{"compound": "H atom transfer from adsorbed CH₂NH₂ to the Al-terminated RuAl(100) surface, leaving CHNH₂*", "method": "RPBE//rev-vdW-DF2", "remark": "not checked against measurements", "surface reaction energy ΔE, each adsorbate in its own cell [eV]": 1.29}
{"compound": "the gas-phase dissociative ionization e⁻ + ZnCl(NMe2) → Zn(NMe2)⁺ + Cl + 2 e⁻", "method": "PBE0-D3(BJ)//ωB97X-D3(BJ)", "remark": "not checked against measurements", "thermochemical threshold at 0 K [eV]": 11.67}
{"compound": "isolated neutral B–Mn diatomic system", "system": "zero of energy at infinitely separated atoms, lowest electronic state obtained", "method": "scalar-relativistic LDA", "remark": "not checked against measurements", "pair potential V(r) at r = 0.35 Å [eV]": 744.4, "pair potential V(r) at r = 0.4 Å [eV]": 531.0, "pair potential V(r) at r = 0.45 Å [eV]": 390.0, "pair potential V(r) at r = 0.5 Å [eV]": 290.2, "pair potential V(r) at r = 0.6 Å [eV]": 159.8, "pair potential V(r) at r = 0.7 Å [eV]": 87.19}
{"compound": "polar orthorhombic (Pca21) HfO2 with Y on 12.5% of the cation sites, Ce on 6.25% of the cation sites and compensating vacancies on 3.12% of the O sites", "system": "stress-free, one quasi-random Hf26Y4Ce2O62 cell", "method": "LDA", "remark": "not checked against measurements; the polar phase is strongly distorted", "theoretical band gap (counting any defect levels) [eV]": 1.83}
{"compound": "bromine loss from adsorbed TiBr₄ (TiBr₄* → TiBr₃* + Br*) on the Si/Ti-terminated C54-TiSi₂(131) slab with bulk axes a < b < c", "method": "rev-vdW-DF2", "remark": "it probably has a faster way to split", "dTS(Ti-Br), breaking bond [Å]": 3.66, "abs(ν_imag) at the TS, rigid slab [cm-1]": 25, "net Bader charge on the adsorbate in the activated complex [e]": -0.76, "ΔZPE‡ (forward) [eV]": 0.00}
{"compound": "a-InGaZnO₄ (cooling rate 270 K/ps)", "system": "Zn atom (bonded to 4 O at 1.92 to 2.17 Å), pristine structure from quench run 1", "method": "LAK on r2SCAN geometries", "remark": "such values missed their lab check; a learned potential made the glass", "⁶⁷Zn NMR quadrupolar coupling parameter C_Q [MHz]": 28.7}
{"compound": "CO/NiAl(110) with mixed Al/Ni termination", "method": "optB88-vdW//rev-vdW-DF2", "remark": "the same calculation in rev-vdW-DF2 missed its lab check on binding energies", "adsorption Gibbs free energy ΔG_ads(T, p) at T = 200 °C and p = 10 Pa, harmonic approximation [eV]": -0.09, "adsorption Gibbs free energy ΔG_ads(T, p) at T = 300 °C and p = 10 Pa, harmonic approximation [eV]": 0.14, "adsorption Gibbs free energy ΔG_ads(T, p) at T = 400 °C and p = 10 Pa, harmonic approximation [eV]": 0.36}
{"compound": "the aqueous half-reaction [CrCl2(H2O)4]⁺ + e⁻ ⇌ [CrCl2(H2O)3] + H2O", "method": "r2SCAN-D4/SMD//B3LYP-D4 with no outer waters and a literature proton hydration energy", "remark": "the same calculation in ωB97M-V/SMD missed its lab check; the method's mean absolute error on like measurements is 0.26 V", "E° vs SHE [V]": -0.46}
{"compound": "aqueous conversion of [Ta(NO3)(OH)4(H2O)] (distorted octahedral, singlet, ligand bound by 1 O) to [Ta(NO3)(OH)4(H2O)] (pentagonal bipyramidal, singlet, ligand bound by 2 O)", "system": "ligand, in any protonation state: nitrate", "method": "LC-ωPBE-D3(BJ)/SMD//B3LYP-D4 with no outer waters", "remark": "not checked against measurements", "standard Gibbs energy difference (products − reactants) at 25 °C [kJ mol⁻¹]": 0.6}
{"compound": "Y substituting for Hf paired with an O vacancy at the 180° domain wall on (010) in polar orthorhombic (Pca2₁) Hf₀.₅Zr₀.₅O₂", "system": "with the tetragonal pattern reversed and the polar layers in register, which is locally Pbca, cations ordered in planes that alternate along c, charge +1, defect at (0, 0, 0) and (0.25, -0.25, 0.25) of the non-polar parent's cell, 3-fold O site, one defect per 53 Å² of wall", "method": "r2SCAN+rVV10", "remark": "not checked against measurements; uncorrected for its images' field, which can attract the wall", "energy of attraction between the defect and the domain wall (negative if they repel) [eV]": 0.031, "defect energy offset between the two domains, magnitude [eV]": 0.000}
{"compound": "o-HfO₂", "space_group": "Pca2₁", "system": "fluorine on the oxygen site, O site, CN = 3 (Hf), d_avg = 2.10 Å, M = 1 μB (q = 0), 0 μB (q = -1), metastable at q = 0", "method": "DD-r2SCAN", "remark": "one charge is never the lowest (negative U); such values missed their lab check", "emission linewidth at 0 K for hole capture by the -1 charge state [eV]": 0.48}
{"compound": "dissociative electron attachment to gas-phase MnO₂Cl yielding O⁻ and MnOCl", "method": "CCSD(T)//ωB97X-D3(BJ)", "remark": "not checked against measurements; some of this molecule's thresholds have a large triples correction; a ground state's spin is unsure; spin-contaminated", "thermochemical threshold at 0 K [eV]": 2.76}
{"compound": "clean (0001) facet of Ru", "system": "reaction [C4H9S]* + CoCp(CO)2 → [C4H9S]Co(C5H5)(CO)* + CO (CoCp(CO)2 = dicarbonyl(cyclopentadienyl)cobalt) at a full inhibitor layer of butanethiol (bound by BuSH → C4H9S* + ½ H2; 5.7 per nm²), less one molecule per cell,, lateral cell area: 1.57 nm²", "method": "r2SCAN+rVV10", "remark": "not checked against measurements; from a constrained structure, not a true saddle; the top may be a constrained point on the way into the layer", "ΔETS (vs. separated reactants) [eV]": 0.40}
{"compound": "non-crystalline Ga-Zn oxide of metal composition Ga:Zn = 2:1", "system": "O atom (bonded to 2 Ga; 1.45 Å from the defect) at interstitial H (charge +1; as a hydroxyl; nearest metals Ga at 2.2 Å, Ga at 2.3 Å, Ga at 2.6 Å, Ga at 2.8 Å and Ga at 3.4 Å)", "method": "r2SCAN", "remark": "not checked against measurements; a learned potential made the glass; without the cell's charged background, about 0.2 eV higher per unit of positive charge; with the core hole its sign may differ", "O 1s binding energy shift without final-state effects, relative to the O average in the defect-free film [eV]": -0.22, "defect-induced initial-state shift in the O 1s binding energy of the same atom [eV]": 0.04}
{"compound": "2H-MoS2", "space_group": "P63/mmc", "system": "Al on Mo's site", "method": "r2SCAN+rVV10 with HSE06 band edges", "remark": "a lower state may be missing; the carriers may be the host's own; this method missed its lab check", "charge-state transition level (-1/-2) referenced to the VBM [eV]": 0.93, "charge-state transition level (-1/-2) under the CBM [eV]": 0.55}
{"compound": "β-Si₃N₄(0001) surface with 6.0 NH₂ and 6.0 NH groups per nm²", "system": "C atom (in C10H24N3W; bonded to N and 3 C; one of 2 alike) of the adsorbed product of the step N-H* + W(NtBu)2(NMe2)2 → N-W(NtBu)2(NMe2)* + HNMe2, at a coverage of 0.67/nm²", "method": "r2SCAN ΔSCF on r2SCAN+rVV10 geometries", "remark": "not checked against measurements; the product may have lower forms", "core-level C 1s binding-energy shift (relative to C bonded to N and 3 C in gaseous W(NtBu)2(NMe2)2) [eV]": -0.87, "initial-state part of the C 1s shift (relative to C bonded to N and 3 C in gaseous W(NtBu)2(NMe2)2) [eV]": -0.14, "final-state (screening) part of the C 1s shift (relative to C bonded to N and 3 C in gaseous W(NtBu)2(NMe2)2) [eV]": -0.73}
{"compound": "amorphous WO3 with 4.1 OH per nm² (a model of tungsten's native oxide)", "system": "reaction O-H* + Hf(NMe2)4 → O-Hf(NMe2)3* + HNMe2 (Hf(NMe2)4 = tetrakis(dimethylamido)hafnium) at a full inhibitor layer of bis(dimethylamino)dimethylsilane (bound by SiMe2(NMe2)2 + 2 H* → SiC4H13N* + C2H7N; 2.0 per nm²), less one molecule per cell,, 1.46 nm² cell, gas at 10 Pa", "method": "transition-state theory on HSE06-D3(BJ)//r2SCAN+rVV10", "remark": "not checked against measurements; from a constrained structure, not a true saddle; one patch of a glass that a learned potential made; the true top may be higher; with estimated vibrations", "log10 of the forward rate constant from the adsorbed state (s⁻¹) at 250 °C": 0.4}
{"compound": "an adlayer of SiH on W(110)", "system": "1.14 nm² cell", "method": "RPBE//rev-vdW-DF2", "mean formation energy per adsorbate at 0.9 per nm², against SiH₄(g) and H₂(g) [eV]": -1.40, "mean formation energy per adsorbate at 2.6 per nm², against SiH₄(g) and H₂(g) [eV]": -1.41, "mean formation energy per adsorbate at 5.3 per nm², against SiH₄(g) and H₂(g) [eV]": -1.42, "mean formation energy per adsorbate at 7.9 per nm², against SiH₄(g) and H₂(g) [eV]": -1.36, "mean formation energy per adsorbate at 10.5 per nm², against SiH₄(g) and H₂(g) [eV]": -1.16, "mean formation energy per adsorbate at 12.3 per nm², against SiH₄(g) and H₂(g) [eV]": -0.92}
{"compound": "NH adsorbate on Ru/Si-terminated RuSi(110) in the CsCl structure", "method": "r2SCAN+rVV10//rev-vdW-DF2", "remark": "the same calculation in rev-vdW-DF2 missed its lab check", "formation energy with NH₃(g) and H₂(g) as reference states [eV]": -0.12}
{"compound": "p(2×2)-O/Ir(111) (0.25 ML, fcc hollow)", "system": "C atom (bonded to O, and to Ir of the surface) of intact adsorbed Mo(CO)6, at a coverage of 0.98/nm²", "method": "PBEsol ΔSCF on r2SCAN+rVV10 geometries", "remark": "its lab check passed, but had no case like this; partly dissociated, with a bond stretched by over 18%; at best metastable, as a reacted form is lower; a bond of the surface opens", "C 1s core-level binding energy relative to EF (calibrated against one experimental peak) [eV]": 286.15}
{"compound": "polar orthorhombic (Pca21) Hf0.5Zr0.5O2 with Ge on 6.25% of the cation sites", "system": "(111) film at -1% biaxial strain, one quasi-random Hf15Zr15Ge2O64 cell, single domain, axis 1 the long one and 3 along the polarization as counted from fluorite", "method": "r2SCAN", "remark": "not checked against measurements", "C44 [GPa]": 84, "C55 [GPa]": 63, "C66 [GPa]": 109}
{"compound": "isolated neutral Mg–Lu diatomic system", "system": "energies in the center-of-mass system, classical scattering by the repulsive branch of the lowest state identified", "method": "scalar-relativistic Hartree-Fock", "remark": "not checked against measurements", "σMT(E = 100 eV) [Å²]": 3.90, "σMT(E = 300 eV) [Å²]": 2.20, "σMT(E = 1000 eV) [Å²]": 1.12, "σMT(E = 3000 eV) [Å²]": 0.561}
{"compound": "α-AlF₃", "space_group": "R-3c", "system": "arsenic on the fluorine site", "method": "HSE06", "remark": "a charge may not be stable; the host's gap may be too narrow", "charge-state transition level (+4/+3) referenced to the VBM [eV]": 3.46, "charge-state transition level (+4/+3) under the CBM [eV]": 7.08, "charge-state transition level (+3/+2) referenced to the VBM [eV]": 3.59, "charge-state transition level (+3/+2) under the CBM [eV]": 6.94}
{"compound": "reaction [TaO(OH)₃(H₂O)₂] + C₄H₇NO₄ ⇌ [Ta(C₄H₅NO₄)(OH)₃] + 3 H₂O in aqueous solution", "system": "ligand, in any protonation state: L-aspartate", "method": "LC-ωPBE-D3(BJ)/SMD//B3LYP-D4 with no outer waters", "remark": "not checked against measurements, and ωB97M-V/SMD's mean absolute error on binding constants is 8.1 log units", "common logarithm of the reaction equilibrium constant at 25 °C": 11.5}